First-principles data

We ran PBE on TmBi2O4I (P4/mmm, tetragonal) (remark: 4f levels left out) and found that its computed band gap is 1.4 eV. When Li3Mg2Zr2B2 (P-6m2, hexagonal) is calculated with r²SCAN, the computed band gap is 0.0 eV. When EuCuSi (Pnma, orthorhombic) is calculated with r²SCAN, the computed band gap is 0.0 eV. We ran r2SCAN+rVV10 on Ba2P2PoS5 (P-1, triclinic) and found that its computed band gap is 1.6 eV. When Sr2MnTeO6 (Fm-3m) is calculated with HSE06, the computed band gap is 2.4 eV. We ran r²SCAN on Li3PS4 (I-42m) and found that its computed band gap is 3.3 eV. When HgCr2F6 (Fd-3m) is calculated with r2SCAN+U, the computed band gap is 1.2 eV. We ran r²SCAN on SrCa2PN (Pnma, orthorhombic) and found that its computed band gap is 1.3 eV. When Tl3TaSe4 (I-43m) is calculated with HSE06, the computed band gap is 2.8 eV. We ran r2SCAN+rVV10 on PaOBr3 (C2/m, monoclinic) and found that its computed band gap is 2.1 eV. We ran r²SCAN on NaAgMoO4 (I212121, orthorhombic) and found that its computed band gap is 2.6 eV. When YAgAs (P4/nmm) (no spin) is calculated with r²SCAN, the computed band gap is 0.0 eV. We ran r2SCAN+U on Fe3O2F5 (Cmmm, orthorhombic) and found that its computed band gap is 2.8 eV. We ran HSE06 on CsAlSeS (C2/c) and found that its computed band gap is 4.1 eV. We ran r²SCAN on Li2Be3GeN4 (R3m, rhombohedral) and found that its computed band gap is 2.7 eV. We ran r2SCAN+rVV10 on CsScCl3 (P63/mmc, hexagonal) and found that its computed band gap is 0.0 eV.